Formula & Symmetry & Theory & G$_{VRH}$ [GPa] & Modulus of elasticity (Hill average) [GPa] & Elastic constant C$_{11}$ [GPa] & Elastic constant C$_{12}$ [GPa] & Elastic constant C$_{13}$ [GPa] & Elastic constant C$_{33}$ [GPa] \\
\hline
CoNi4 & R-3m & SevenNet-0 (machine-learned potential) & 71.14 & 190.9 & 320.2 & 159.4 & 128.1 & 335.8 \\
CdScAl$_{2}$ & I4/mmm & PET-OMAD-S (machine-learned potential) & 38.12 & 97.66 & 120.6 & 51.47 & 55.20 & 104.7 \\